First-principles data

RuI$_{2}$Br in Amm2, no. 38 by r2SCAN+rVV10 → Fermi-level DOS projected onto Ru 4d orbitals (per eV per Ru atom) 0.29, Fermi-level DOS projected onto I 5p orbitals (per eV per I atom) 0.090, Fermi-level DOS projected onto Br 4p orbitals (per eV per Br atom) 0.066